Calculated properties

Formula  System  Functional  net Bader charge of the carbon atom in the ground state [e]  QTAIM charge of C in the presence of the core hole, including the hole's charge [e]  Bader electrons gained by the adsorbate upon core-hole creation (overestimates the charge transfer)
OH-terminated m-HfO2(001) (7.6 bridging OH nm⁻²)  C atom (bonded to 2 H, C and S) of intact adsorbed EtSH, coverage 0.95 per nm²  r²SCAN on r²SCAN+rVV10 geometries  -0.05  -1.09  0.16